Relaxed structures from a DFT study of Si on As's site next to Si on Ga's site in GaAs (F-43m)

They can include metastable forms and reference structures, such as a clean host or a free molecule. Learned potentials proposed many of the starting structures, and made any amorphous part.

A periodic cell (As127Ga127Si2), relaxed in HSE06:
256
Lattice="-11.3671 11.3671 11.3671 11.3671 -11.3671 11.3671 11.3671 11.3671 -11.3671" pbc="T T T"
Ga 11.365 8.524 -8.525
Ga 8.527 11.367 -8.525
As 12.786 7.102 -7.102
As 9.946 9.947 -7.102
As 7.11 12.791 -7.103
Ga 11.364 5.679 -5.68
Ga 17.048 5.676 -5.677
Ga 8.521 8.524 -5.685
Ga 14.207 8.522 -5.683
Ga 5.691 11.371 -5.683
As 7.097 4.268 -4.268
As 12.787 4.257 -4.257
As 18.47 4.258 -4.258
As 9.944 7.104 -4.263
As 15.629 7.103 -4.261
As 7.105 9.946 -4.261
As 12.787 9.944 -4.264
As 4.266 12.788 -4.259
Ga 5.67 8.52 -2.855
Ga 5.678 2.846 -2.847
Ga 11.364 2.834 -2.835
Ga 17.049 2.839 -2.839
Ga 8.519 5.684 -2.846
Ga 14.208 5.681 -2.839
Ga 11.365 8.524 -2.842
Ga 2.842 11.371 -2.834
Ga 8.525 11.367 -2.84
Ga 5.686 14.21 -2.839
Ga 2.844 17.051 -2.839
As 7.101 1.424 -1.424
As 12.786 1.407 -1.407
As 18.468 1.418 -1.418
As 4.257 4.268 -1.428
As 9.945 4.265 -1.423
As 15.627 4.258 -1.417
As 7.098 7.106 -1.427
As 12.788 7.104 -1.421
As 4.264 9.946 -1.42
As 9.946 9.945 -1.421
As 1.422 12.791 -1.415
As 7.107 12.791 -1.418
As 4.267 15.632 -1.417
As 1.42 18.471 -1.421
Ga 5.676 0.006 -0.006
Ga 11.344 -0.005 0.005
Ga 17.05 -0.005 0.005
Ga 2.841 2.845 -0.006
Ga 8.519 2.848 -0.006
Ga 14.206 2.838 0.005
Ga 5.679 5.684 -0.006
Ga 11.366 5.685 0
Ga 17.046 5.682 0.004
Ga 2.84 8.524 -0.004
Ga 8.521 8.523 -0.004
Ga 0 11.367 0.002
Ga 5.684 11.367 0
Ga 11.367 11.365 0
Ga 2.843 14.212 0.004
As 1.419 -1.421 1.42
As 7.094 -1.42 1.419
As 18.474 -1.423 1.423
As -1.42 1.42 1.421
As 4.26 1.422 1.42
As 9.944 1.431 1.419
As 15.613 1.402 1.424
As 1.421 4.263 1.419
As 7.102 4.265 1.42
As 12.788 4.264 1.422
As 18.465 4.255 1.422
As -1.422 7.102 1.421
As 4.262 7.104 1.419
As 9.945 7.106 1.42
As 1.423 9.947 1.421
As 7.104 9.945 1.421
As -1.421 12.787 1.422
As 4.269 12.794 1.422
As 1.42 15.631 1.423
As -1.421 18.469 1.42
As 4.261 18.471 1.422
As 12.742 -1.459 1.459
Ga 5.678 -2.845 2.845
Ga 17.046 -2.841 2.84
Ga 2.84 -0.001 2.841
Ga 8.53 -0.005 2.819
Ga 0.001 2.842 2.84
Ga 5.69 2.834 2.839
Ga 11.369 2.846 2.845
Ga 17.043 2.831 2.844
Ga 2.845 5.679 2.839
Ga 8.525 5.685 2.841
Ga 14.209 5.685 2.845
Ga 0 8.524 2.84
Ga 5.683 8.524 2.84
Ga 11.367 8.526 2.842
Ga 2.845 11.369 2.841
Ga 8.525 11.365 2.842
Ga -0.002 14.209 2.843
Ga 5.693 14.216 2.844
Ga 2.839 17.05 2.845
Si 11.392 -2.868 2.868
Ga 14.212 -0.018 2.876
Si 12.749 -4.224 4.224
As 9.983 -1.459 4.217
As 7.1 -4.266 4.265
As 18.466 -4.263 4.263
As 4.261 -1.422 4.263
As 15.64 -1.424 4.281
As 1.42 1.42 4.263
As 7.117 1.407 4.261
As 12.79 1.425 4.265
As -1.419 4.264 4.262
As 4.268 4.257 4.262
As 9.947 4.264 4.263
As 15.631 4.263 4.264
As -4.263 7.104 4.262
As 1.423 7.102 4.261
As 7.104 7.104 4.263
As 12.79 7.106 4.265
As -1.422 9.947 4.261
As 4.261 9.944 4.262
As 9.945 9.946 4.265
As 1.421 12.787 4.262
As 7.1 12.782 4.264
As -1.423 15.63 4.263
As 4.262 15.628 4.264
Ga 11.387 -5.627 5.627
Ga 14.152 -2.862 5.627
Ga 17.03 -5.68 5.68
Ga 8.543 -2.876 5.687
Ga -0.001 0.002 5.687
Ga 5.687 -0.006 5.681
Ga 11.401 -0.018 5.687
Ga -2.838 2.845 5.685
Ga 2.844 2.838 5.683
Ga 8.53 2.838 5.681
Ga 14.215 2.844 5.69
Ga -5.681 5.684 5.686
Ga 0.003 5.683 5.682
Ga 5.686 5.681 5.683
Ga 11.37 5.685 5.684
Ga -2.842 8.526 5.682
Ga 2.842 8.522 5.682
Ga 8.522 8.526 5.687
Ga -0.002 11.367 5.682
Ga 5.679 11.363 5.685
Ga -2.848 14.212 5.683
Ga 2.841 14.205 5.686
Ga 8.52 14.201 5.684
As 12.77 -7.083 7.083
As 9.949 -4.281 7.115
As 15.608 -4.246 7.083
As 7.122 -1.425 7.088
As 12.806 -1.425 7.115
As -1.42 1.427 7.111
As 4.267 1.417 7.102
As 9.949 1.402 7.088
As -4.259 4.265 7.109
As 1.422 4.261 7.104
As 7.108 4.258 7.102
As 12.789 4.263 7.106
As -7.099 7.105 7.11
As -1.42 7.104 7.103
As 4.264 7.102 7.104
As 9.948 7.105 7.103
As -4.265 9.947 7.102
As 1.421 9.945 7.103
As 7.098 9.945 7.111
As -1.423 12.789 7.102
As 4.26 12.784 7.109
Ga 11.371 -8.513 8.512
Ga 8.52 -5.684 8.533
Ga 14.205 -5.68 8.505
Ga 5.693 -2.845 8.518
Ga 11.365 -2.841 8.521
Ga 2.843 -0.004 8.521
Ga 8.53 -0.005 8.525
Ga 0.002 2.849 8.535
Ga 5.686 2.839 8.524
Ga 11.369 2.831 8.518
Ga -2.837 5.685 8.529
Ga 2.848 5.676 8.523
Ga 8.529 5.682 8.521
Ga -5.677 8.528 8.532
Ga 0.002 8.522 8.521
Ga 5.676 8.522 8.535
Ga 11.368 8.527 8.525
Ga -2.848 11.373 8.518
Ga 2.839 11.361 8.529
Ga 8.525 11.366 8.527
As 12.786 -9.941 9.94
As 9.945 -7.107 9.947
As 12.788 -4.263 9.941
As 4.269 -1.422 9.94
As 9.947 -1.423 9.949
As 1.422 1.415 9.943
As 7.107 1.417 9.943
As 4.266 4.258 9.946
As 9.947 4.255 9.94
As 1.423 7.101 9.942
As 7.11 7.102 9.943
As -7.107 9.947 9.944
As -1.423 9.948 9.936
As 9.947 9.946 9.946
As 7.1 -4.265 9.952
As -1.418 4.279 9.964
As -4.25 7.106 9.96
As 4.246 9.942 9.964
Ga 11.368 -11.363 11.363
Ga 8.525 -8.527 11.367
Ga 11.368 -5.682 11.363
Ga 2.845 -2.841 11.364
Ga 8.525 -2.842 11.369
Ga 5.684 -0.001 11.367
Ga -2.837 2.841 11.372
Ga 2.842 2.834 11.363
Ga 8.525 2.84 11.367
Ga -5.68 5.685 11.372
Ga 0.033 5.68 11.385
Ga 5.691 5.683 11.363
Ga 11.366 5.68 11.364
Ga -8.527 8.526 11.367
Ga -2.837 8.548 11.372
Ga 2.845 8.491 11.385
Ga 8.527 8.525 11.367
As 4.261 -4.262 12.79
As 1.423 -1.421 12.787
As 7.104 -1.421 12.789
As -1.42 1.418 12.79
As 4.264 1.42 12.787
As -4.245 4.279 12.792
As 1.439 4.252 12.791
As 7.105 4.26 12.787
As 4.273 7.086 12.791
As -1.384 7.15 12.826
Ga 8.522 -5.687 14.208
Ga 5.682 -2.84 14.21
Ga 2.84 0.004 14.21
Ga 8.521 0.004 14.21
Ga -0.002 2.845 14.207
Ga 5.67 2.854 14.213
Ga -2.825 5.68 14.243
Ga 2.785 5.74 14.229
Ga 8.521 5.685 14.21
As 4.262 -1.419 15.63
As 1.421 1.426 15.63
As 7.098 1.426 15.628
As -1.418 4.252 15.648
As 4.241 4.284 15.612
Ga 0.001 0.004 17.049
Ga 2.838 2.861 17.047
Ga 2.845 -2.84 17.054
Ga 5.679 0.006 17.05
As 1.421 -1.419 18.471
As -1.422 1.42 18.473
As 4.257 1.428 18.466
Ga 2.841 0.006 19.889

A periodic cell (As127Ga127Si2), relaxed in DD-r2SCAN (8.6% exact exchange):
256
Lattice="-11.3151 11.3151 11.3151 11.3151 -11.3151 11.3151 11.3151 11.3151 -11.3151" pbc="T T T"
Ga 11.313 8.486 -8.486
Ga 8.487 11.316 -8.486
As 12.727 7.07 -7.07
As 9.9 9.902 -7.069
As 7.077 12.733 -7.07
Ga 11.312 5.654 -5.654
Ga 16.969 5.651 -5.651
Ga 8.482 8.485 -5.659
Ga 14.141 8.483 -5.657
Ga 5.664 11.32 -5.657
As 7.064 4.248 -4.248
As 12.728 4.238 -4.238
As 18.386 4.239 -4.239
As 9.898 7.072 -4.243
As 15.557 7.07 -4.242
As 7.072 9.901 -4.241
As 12.728 9.899 -4.244
As 4.247 12.73 -4.239
Ga 5.652 2.834 -2.833
Ga 11.312 2.822 -2.822
Ga 16.97 2.826 -2.826
Ga 8.48 5.658 -2.832
Ga 14.142 5.655 -2.826
Ga 5.644 8.482 -2.841
Ga 11.313 8.485 -2.829
Ga 2.829 11.32 -2.821
Ga 8.486 11.315 -2.827
Ga 5.659 14.145 -2.826
Ga 2.83 16.973 -2.826
As 7.068 1.418 -1.417
As 12.727 1.402 -1.402
As 18.383 1.412 -1.411
As 4.237 4.248 -1.422
As 9.899 4.246 -1.416
As 15.555 4.239 -1.411
As 7.066 7.074 -1.42
As 12.729 7.072 -1.414
As 4.244 9.901 -1.414
As 9.9 9.9 -1.414
As 1.415 12.733 -1.409
As 7.074 12.732 -1.411
As 4.247 15.561 -1.411
As 1.413 18.387 -1.414
Ga 5.65 0.006 -0.006
Ga 11.292 -0.003 0.004
Ga 16.972 -0.004 0.005
Ga 2.827 2.833 -0.006
Ga 8.48 2.836 -0.006
Ga 14.141 2.826 0.005
Ga 5.653 5.658 -0.006
Ga 11.313 5.659 0
Ga 16.968 5.656 0.004
Ga 2.826 8.485 -0.004
Ga 8.482 8.485 -0.004
Ga -0.001 11.316 0.002
Ga 5.658 11.315 0
Ga 2.829 14.148 0.004
As 1.412 -1.414 1.414
As 7.061 -1.413 1.413
As 12.687 -1.448 1.449
As 18.389 -1.416 1.416
As -1.414 1.414 1.414
As 4.24 1.416 1.413
As 9.898 1.424 1.413
As 15.542 1.397 1.418
As 1.414 4.244 1.413
As 7.069 4.246 1.413
As 12.729 4.245 1.416
As 18.38 4.237 1.416
As -1.416 7.07 1.414
As 4.242 7.072 1.413
As 9.899 7.074 1.414
As 1.416 9.902 1.414
As 7.071 9.9 1.414
As -1.415 12.729 1.416
As 4.249 12.736 1.416
As 1.413 15.56 1.417
As -1.415 18.385 1.414
As 4.241 18.387 1.416
Ga 5.652 -2.831 2.832
Ga 16.968 -2.827 2.827
Ga 2.826 0 2.828
Ga 8.489 -0.003 2.807
Ga 0.001 2.83 2.827
Ga 5.663 2.822 2.826
Ga 11.317 2.833 2.832
Ga 16.965 2.819 2.832
Ga 2.832 5.654 2.827
Ga 8.486 5.659 2.828
Ga 14.144 5.659 2.832
Ga 0 8.486 2.827
Ga 5.656 8.485 2.827
Ga 11.315 8.488 2.829
Ga 2.831 11.318 2.828
Ga 8.485 11.313 2.829
Ga -0.003 14.145 2.83
Ga 5.666 14.15 2.832
Ga 2.826 16.972 2.832
Si 11.34 -2.855 2.855
Ga 14.148 -0.016 2.862
As 7.067 -4.246 4.246
Si 12.694 -4.208 4.208
As 18.381 -4.243 4.244
As 4.241 -1.415 4.244
As 9.934 -1.448 4.201
As 1.413 1.414 4.243
As 7.083 1.402 4.242
As 12.731 1.418 4.246
As -1.413 4.245 4.242
As 4.248 4.238 4.243
As 9.901 4.245 4.244
As 15.559 4.244 4.245
As -4.244 7.072 4.243
As 1.416 7.07 4.241
As 7.071 7.072 4.243
As 12.731 7.074 4.245
As -1.416 9.901 4.242
As 4.241 9.899 4.243
As 9.899 9.901 4.246
As 1.414 12.729 4.243
As 7.067 12.724 4.245
As -1.417 15.559 4.244
As 4.242 15.557 4.245
As 15.568 -1.417 4.262
Ga 11.335 -5.602 5.602
Ga 14.088 -2.849 5.602
Ga 16.953 -5.654 5.654
Ga 8.502 -2.862 5.662
Ga -0.002 0.003 5.661
Ga 5.66 -0.005 5.656
Ga 11.347 -0.016 5.662
Ga -2.826 2.833 5.659
Ga 2.83 2.826 5.657
Ga 8.491 2.826 5.656
Ga 14.15 2.831 5.664
Ga -5.655 5.658 5.66
Ga 0.002 5.657 5.656
Ga 5.66 5.655 5.657
Ga 11.317 5.659 5.658
Ga -2.829 8.488 5.656
Ga 2.829 8.483 5.656
Ga 8.483 8.487 5.661
Ga -0.002 11.315 5.656
Ga 5.653 11.311 5.659
Ga -2.835 14.148 5.657
Ga 2.827 14.141 5.66
Ga 8.481 14.137 5.658
As 12.712 -7.051 7.052
As 9.903 -4.261 7.083
As 15.537 -4.226 7.052
As 7.088 -1.417 7.057
As 12.747 -1.417 7.083
As -1.414 1.421 7.079
As 4.247 1.411 7.069
As 9.903 1.397 7.057
As -4.24 4.246 7.076
As 1.415 4.242 7.072
As 7.075 4.239 7.07
As 12.73 4.244 7.073
As -7.067 7.073 7.077
As -1.414 7.072 7.07
As 4.244 7.071 7.072
As 9.902 7.073 7.071
As -4.246 9.902 7.07
As 1.414 9.9 7.07
As 7.065 9.9 7.079
As -1.416 12.731 7.07
As 4.24 12.726 7.076
Ga 11.319 -8.474 8.474
Ga 8.481 -5.658 8.494
Ga 14.14 -5.654 8.467
Ga 5.666 -2.831 8.48
Ga 11.313 -2.827 8.482
Ga 2.829 -0.004 8.483
Ga 8.49 -0.004 8.487
Ga 0.002 2.835 8.496
Ga 5.659 2.826 8.485
Ga 11.317 2.819 8.48
Ga -2.824 5.66 8.49
Ga 2.835 5.651 8.484
Ga 8.49 5.656 8.483
Ga -5.652 8.489 8.493
Ga 0.002 8.484 8.482
Ga 5.65 8.484 8.496
Ga 11.316 8.488 8.486
Ga -2.835 11.321 8.48
Ga 2.826 11.31 8.49
Ga 8.486 11.315 8.488
As 12.727 -9.895 9.895
As 9.899 -7.074 9.901
As 7.067 -4.245 9.906
As 12.729 -4.243 9.896
As 4.249 -1.415 9.895
As 9.902 -1.416 9.903
As 1.415 1.409 9.897
As 7.074 1.412 9.898
As 4.247 4.239 9.9
As 9.901 4.237 9.895
As -1.412 4.258 9.918
As -4.232 7.073 9.913
As 1.416 7.069 9.897
As 7.077 7.07 9.897
As -7.075 9.902 9.899
As -1.417 9.902 9.891
As 4.227 9.898 9.918
As 9.901 9.901 9.901
Ga 11.316 -11.311 11.311
Ga 8.486 -8.487 11.315
Ga 11.315 -5.656 11.311
Ga 2.831 -2.828 11.313
Ga 8.485 -2.829 11.317
Ga -0.001 -0.002 11.315
Ga 5.658 0 11.315
Ga -2.825 2.828 11.32
Ga 2.829 2.822 11.311
Ga 8.486 2.828 11.315
Ga -5.655 5.66 11.32
Ga 0.032 5.653 11.331
Ga 5.664 5.657 11.311
Ga 11.313 5.655 11.313
Ga -8.489 8.488 11.315
Ga -2.826 8.508 11.319
Ga 2.833 8.453 11.331
Ga 8.487 8.486 11.315
As 4.241 -4.242 12.732
As 1.416 -1.414 12.729
As 7.071 -1.414 12.731
As -1.413 1.412 12.731
As 4.244 1.414 12.729
As 1.432 4.233 12.733
As 7.072 4.241 12.729
As -4.227 4.258 12.733
As 4.253 7.054 12.733
As -1.381 7.114 12.764
Ga 8.483 -5.66 14.143
Ga 5.656 -2.827 14.145
Ga 2.826 0.004 14.145
Ga 8.482 0.004 14.146
Ga -0.002 2.833 14.143
Ga 5.644 2.841 14.148
Ga 8.482 5.659 14.145
Ga -2.813 5.653 14.177
Ga 2.773 5.713 14.165
As 4.222 4.264 15.542
As 4.242 -1.412 15.559
As 1.414 1.419 15.559
As 7.066 1.42 15.557
As -1.412 4.233 15.577
Ga 2.832 -2.826 16.976
Ga 0 0.004 16.971
Ga 5.653 0.006 16.972
Ga 2.825 2.848 16.969
As 1.414 -1.412 18.387
As -1.416 1.414 18.389
As 4.237 1.422 18.382
Ga 2.827 0.006 19.798

A periodic cell (As127Ga127Si2), relaxed in r2SCAN:
256
Lattice="-11.3357 11.3357 11.3357 11.3357 -11.3357 11.3357 11.3357 11.3357 -11.3357" pbc="T T T"
Ga 11.334 8.501 -8.501
Ga 8.503 11.336 -8.501
As 12.75 7.083 -7.082
As 9.918 9.92 -7.082
As 7.09 12.756 -7.083
Ga 11.333 5.664 -5.664
Ga 17 5.661 -5.661
Ga 8.497 8.501 -5.669
Ga 14.167 8.499 -5.667
Ga 5.674 11.34 -5.667
As 7.077 4.256 -4.256
As 9.916 7.085 -4.251
As 12.751 9.917 -4.252
As 12.751 4.246 -4.245
As 18.419 4.247 -4.247
As 15.585 7.083 -4.249
As 7.085 9.919 -4.249
As 4.254 12.753 -4.247
Ga 5.662 2.839 -2.838
Ga 11.332 2.827 -2.827
Ga 17.001 2.832 -2.831
Ga 8.495 5.669 -2.838
Ga 14.168 5.665 -2.831
Ga 5.654 8.497 -2.847
Ga 11.333 8.501 -2.834
Ga 2.834 11.34 -2.826
Ga 8.501 11.336 -2.833
Ga 5.67 14.171 -2.831
Ga 2.836 17.004 -2.831
As 7.081 1.42 -1.42
As 12.751 1.405 -1.404
As 18.417 1.414 -1.414
As 15.583 4.247 -1.413
As 4.245 4.256 -1.424
As 9.917 4.254 -1.419
As 7.078 7.087 -1.423
As 12.752 7.085 -1.417
As 4.252 9.919 -1.416
As 9.918 9.918 -1.417
As 1.418 12.756 -1.411
As 7.087 12.756 -1.414
As 4.254 15.589 -1.413
As 1.416 18.42 -1.417
Ga 5.66 0.006 -0.006
Ga 11.313 -0.003 0.004
Ga 17.003 -0.004 0.005
Ga 2.833 2.838 -0.006
Ga 8.495 2.841 -0.006
Ga 14.167 2.831 0.005
Ga 5.663 5.668 -0.006
Ga 11.334 5.67 0
Ga 16.999 5.666 0.004
Ga 2.831 8.501 -0.004
Ga 8.497 8.5 -0.004
Ga -0.001 11.336 0.002
Ga 5.668 11.336 0
Ga 11.335 11.334 0
Ga 2.835 14.174 0.004
As 1.415 -1.416 1.416
As 7.074 -1.415 1.415
As 18.422 -1.418 1.419
As -1.417 1.417 1.417
As 4.248 1.419 1.416
As 9.916 1.427 1.416
As 15.571 1.4 1.42
As 18.414 4.244 1.418
As 1.417 4.252 1.415
As 7.082 4.253 1.416
As 12.752 4.253 1.418
As -1.418 7.083 1.417
As 4.25 7.085 1.415
As 9.917 7.086 1.416
As 1.419 9.92 1.417
As 7.084 9.918 1.417
As -1.418 12.753 1.418
As 4.257 12.759 1.418
As 1.415 15.588 1.419
As -1.418 18.418 1.416
As 4.248 18.42 1.418
As 12.71 -1.451 1.451
Ga 5.662 -2.837 2.837
Ga 16.999 -2.832 2.833
Ga 2.832 0 2.833
Ga 8.505 -0.003 2.812
Ga 0.001 2.835 2.832
Ga 5.674 2.827 2.831
Ga 11.338 2.839 2.837
Ga 16.996 2.825 2.837
Ga 2.837 5.664 2.832
Ga 8.501 5.669 2.833
Ga 14.169 5.67 2.837
Ga 0 8.501 2.833
Ga 5.666 8.501 2.832
Ga 11.335 8.503 2.835
Ga 2.836 11.338 2.833
Ga 8.501 11.334 2.834
Ga -0.003 14.17 2.835
Ga 5.677 14.176 2.837
Ga 2.831 17.003 2.837
Si 11.362 -2.861 2.861
Ga 14.174 -0.016 2.867
Si 12.717 -4.216 4.216
As 9.952 -1.451 4.21
As 7.096 1.405 4.25
As 1.419 7.083 4.249
As -1.418 9.92 4.249
As 7.08 -4.254 4.254
As 18.415 -4.251 4.251
As 4.248 -1.418 4.251
As 15.596 -1.421 4.27
As 1.416 1.417 4.251
As 12.755 1.421 4.254
As 4.256 4.246 4.25
As -1.416 4.252 4.25
As 9.919 4.253 4.251
As 15.587 4.251 4.253
As -4.251 7.085 4.251
As 7.084 7.085 4.251
As 12.754 7.087 4.253
As 4.249 9.917 4.25
As 9.917 9.919 4.253
As 7.08 12.747 4.253
As 1.416 12.752 4.251
As -1.42 15.587 4.251
As 4.25 15.585 4.253
Ga 11.357 -5.611 5.611
Ga 14.112 -2.856 5.611
Ga 16.983 -5.664 5.665
Ga 8.517 -2.867 5.673
Ga -0.002 0.003 5.671
Ga 5.67 -0.005 5.666
Ga 11.368 -0.016 5.673
Ga -2.831 2.838 5.669
Ga 2.836 2.831 5.667
Ga 8.506 2.831 5.666
Ga 14.176 2.836 5.675
Ga -5.665 5.669 5.67
Ga 0.002 5.667 5.666
Ga 5.67 5.665 5.667
Ga 11.338 5.67 5.669
Ga -2.834 8.503 5.666
Ga 2.834 8.499 5.666
Ga 8.498 8.503 5.671
Ga -0.002 11.336 5.666
Ga 5.663 11.332 5.669
Ga -2.841 14.174 5.667
Ga 2.832 14.167 5.67
Ga 8.497 14.162 5.668
As 12.735 -7.064 7.064
As 9.922 -4.27 7.095
As 15.565 -4.234 7.064
As 7.101 -1.42 7.07
As 12.771 -1.421 7.095
As -1.417 1.423 7.092
As 4.254 1.413 7.082
As 9.921 1.4 7.07
As 1.418 4.25 7.085
As 7.088 4.247 7.082
As -4.248 4.253 7.089
As 12.753 4.251 7.086
As -7.08 7.086 7.09
As -1.417 7.085 7.083
As 4.252 7.083 7.085
As 9.92 7.086 7.084
As -4.253 9.92 7.082
As 1.417 9.918 7.083
As 7.078 9.918 7.092
As 4.248 12.749 7.089
As -1.419 12.755 7.082
Ga 11.339 -8.489 8.489
Ga 8.497 -5.668 8.509
Ga 14.166 -5.664 8.482
Ga 5.677 -2.837 8.495
Ga 11.333 -2.832 8.498
Ga 2.835 -0.004 8.498
Ga 8.505 -0.004 8.502
Ga 0.002 2.841 8.511
Ga 5.67 2.832 8.5
Ga 11.338 2.825 8.495
Ga -2.829 5.67 8.505
Ga 2.84 5.661 8.5
Ga 8.505 5.667 8.498
Ga -5.662 8.505 8.509
Ga 0.002 8.499 8.497
Ga 5.661 8.499 8.511
Ga 11.336 8.504 8.501
Ga -2.84 11.342 8.495
Ga 2.831 11.331 8.505
Ga 8.501 11.336 8.503
As 12.75 -9.913 9.913
As 9.918 -7.087 9.919
As 7.08 -4.253 9.924
As 12.752 -4.251 9.914
As 4.257 -1.418 9.913
As 9.92 -1.418 9.921
As 1.418 1.412 9.915
As 7.087 1.414 9.916
As 4.254 4.247 9.918
As 9.919 4.244 9.913
As -1.414 4.266 9.936
As -4.239 7.086 9.931
As 1.419 7.082 9.915
As 7.09 7.083 9.915
As -7.088 9.92 9.917
As -1.419 9.92 9.909
As 4.235 9.916 9.936
As 9.919 9.919 9.919
Ga 11.337 -11.332 11.332
Ga 8.501 -8.503 11.336
Ga 11.336 -5.666 11.332
Ga 2.836 -2.833 11.333
Ga 8.501 -2.834 11.338
Ga 5.668 0 11.336
Ga -2.83 2.834 11.34
Ga 2.834 2.827 11.331
Ga 8.501 2.833 11.336
Ga -5.665 5.67 11.341
Ga 5.674 5.667 11.331
Ga 11.334 5.665 11.333
Ga -8.504 8.503 11.336
Ga -2.831 8.524 11.339
Ga 8.503 8.502 11.335
Ga 0.033 5.663 11.352
Ga 2.838 8.468 11.352
As 4.249 -4.25 12.755
As 1.419 -1.417 12.752
As 7.084 -1.417 12.754
As -1.416 1.415 12.754
As 4.252 1.417 12.752
As 1.435 4.241 12.757
As 7.085 4.249 12.752
As -4.234 4.266 12.756
As -1.384 7.126 12.787
As 4.261 7.066 12.756
Ga 8.498 -5.671 14.169
Ga 5.666 -2.832 14.171
Ga 2.831 0.004 14.171
Ga 8.497 0.004 14.171
Ga -0.002 2.838 14.168
Ga 5.654 2.847 14.174
Ga -2.818 5.663 14.203
Ga 2.777 5.725 14.192
Ga 8.497 5.67 14.171
As 4.25 -1.415 15.587
As 1.417 1.422 15.587
As 7.078 1.423 15.585
As -1.414 4.241 15.606
As 4.229 4.272 15.57
Ga 2.837 -2.831 17.007
Ga 0 0.004 17.002
Ga 5.663 0.006 17.003
Ga 2.83 2.853 17
As 1.417 -1.415 18.42
As -1.418 1.417 18.422
As 4.245 1.425 18.415
Ga 2.833 0.006 19.834
